Simulation summary

We ran BEEF-vdW, on RPBE's structures on the Mn5Fe2 (010) surface in C2/c and found that its BEEF-vdW oxygen adsorption energy E_ads is -1.29 eV. We ran PBEsol on the CoNi7Si8 (02-1) surface in P-1 (no spin) and found that its γ_surf is 2.17 J/m². We ran r2SCAN on the (010) surface of InWO4 in Cmmm and found that its work function Φ is 4.48 eV. We ran the study of doping limits (r2SCAN+rVV10, against HSE06's band edges) on Ga4SnSb2Se in I-4 and found that its p-type dopability limit above the valence band edge is 0.23 eV and its n-type Fermi-level pinning position below the conduction band edge is 0.38 eV. We ran the study of doping limits (r2SCAN+rVV10, against HSE06's band edges) on RaSe2S in P-421m and found that its p-type dopability limit above the valence band edge is -0.21 eV. When the V3GeN (130) surface in Cmcm is calculated with BEEF-vdW, on RPBE's structures, the BEEF-vdW hydrogen adsorption energy E_ads is -0.59 eV. When Ga4Al2O9 in P-3c1 is calculated with r2SCAN, the total magnetic moment per atom is 0.00 μB/atom. We ran HSE06 with spin-orbit coupling where it matters, at 300 K on Hg2CdZnS4 in I-42m and found that its HSE06 hole DOS mass is 1.39 mₑ.